Calculated properties

Ag2Cr2TiS6 [P-31m] by r²SCAN shifted to the HSE06 gap => calculated onset above band gap 0.36 eV, onset of direct absorption at 10 per μm 1.91 eV, direct absorption at 589 nm 33 per μm, efficiency of an ideal solar cell 0.5 μm thick by direct absorption 23.8 %
TaNbO4 [C2/m] by DFT-r2SCAN => electrons per atom (filled shells, Ta 5d) 2.4, band centre from the valence band top (filled shells, Ta 5d) -7.12 eV, electrons per atom (filled shells, Nb 4d) 3.1, band centre from the valence band top (filled shells, Nb 4d) -3.83 eV, electrons per atom (filled shells, O 2p) 4.9, band centre from the valence band top (filled shells, O 2p) -6.16 eV
C12H18ClIrO [P-1] by r²SCAN+rVV10 => electron mass (at 23° from [11−1]) 5.2 m_e, electron mass (at 20° from [1−1−1]) 11 m_e, electron mass (at 15° from [1−11]) 21 m_e
Na4AuTl [Fmmm] by DFT-r2SCAN => mean Bader charge (Na) 0.73 e, mean Bader charge (Au) -1.17 e, mean Bader charge (Tl) -1.74 e
GdHS [P6_3/mmc] by DFT-HSE06 => calculated least direct gap 2.86 eV
Na6PoO5 [I4mm] by r²SCAN + spin-orbit coupling => valence spin splitting 0.00 meV, conduction spin splitting 120 meV
Mg12Ga6Sn [R-3] by DFT-r2SCAN => field gradient Vzz (Ga) 2.96 ×10²¹ V/m², field gradient's asymmetry (Ga) 0.89, quadrupole coupling size (Ga) 12.2 MHz, highest NQR line (Ga) 6.87 MHz, field gradient Vzz (Sn) -2.35 ×10²¹ V/m², field gradient's asymmetry (Sn) 0.00
CHA-type SiO2 by DFT-r2SCAN => mean Bader basin volume (Si) 2.7 Å³, mean Bader basin volume (O) 18.3 Å³
Mg2AlO2(BO3) [Pbam] by DFT-r2SCAN => mean electron effective mass 0.43 electron masses
Cs2HgI2F2 [I4/mmm] by r²SCAN+rVV10 shifted to the HSE06 gap => refractive index at 589 nm (across c) 1.84, refractive index at 589 nm (along c) 2.16
C13H13BrO4S [P-1] by r²SCAN+rVV10 => electron mass (at 14° from [10−1]) 3.1 m_e, electron mass (at 20° from [101]) 7.7 m_e, electron mass (at 9° from the normal to the ac plane) 11 m_e
FeSb(P2O7)2 [Pna2_1] by r²SCAN+U => nearest neighbours (P–O) 1.48 Å, nearest neighbours (Sb–O) 1.94 Å, nearest neighbours (Fe–O) 1.96 Å